DFT results

Within HSE06, the (110) surface of Ru4FeGa5 [P4/mmm] (8.4 Å film) is found to have a net magnetic moment μ of 0.39 Bohr magnetons per atom.

Within r2SCAN+D3(BJ), monoclinic VSn3SSe7 [No. 6] is found to have a net magnetic moment μ of 0.08 Bohr magnetons per atom.

Within GGA-PBEsol, a (001) film of HfCrP (about 8 Å thick, with Fe for the outermost Hf) (remark: doubtful) is found to have a net magnetic moment μ of 0.60 Bohr magnetons per atom.

Within HSE12s, tetragonal MnNiCu2 [No. 139] is found to have a net magnetic moment μ of 1.24 Bohr magnetons per atom.